Crystal, Space group, Functional, Result
RhO(PO₄), C2/c, HSE06, calculated bandgap energy 0.00 eV
CaSn₂S₄, Pnma, r²SCAN+rVV10 shifted to the HSE06 gap, long-wavelength refractive index 2.53; high-frequency dielectric constant 6.38; n(589 nm) 2.88; long-wavelength Δn 0.116; birefringence at 589 nm 0.128; direct absorption onset at α = 1 μm⁻¹ 2.21 eV
MgAl(HPO₄)(PO₄)·2H₂O, P2₁, r²SCAN, single-crystal elastic constant C11 85.1 GPa; single-crystal elastic constant C12 22.1 GPa; single-crystal elastic constant C13 15.9 GPa; single-crystal elastic constant C22 85.2 GPa; single-crystal elastic constant C23 30.8 GPa; single-crystal elastic constant C33 94.6 GPa
AgAuGa₂Te₄, I4̄, r²SCAN+rVV10, Ag 4d electron count per atom (filled states) 9.9; Ag 4d-band center vs. VBM (occupied states) -4.25 eV; Au 5d electron count per atom (filled states) 9.8; Au 5d-band center vs. VBM (occupied states) -3.91 eV; Ga 4s electron count per atom (filled states) 1.2; Ga 4s-band center vs. VBM (occupied states) -7.48 eV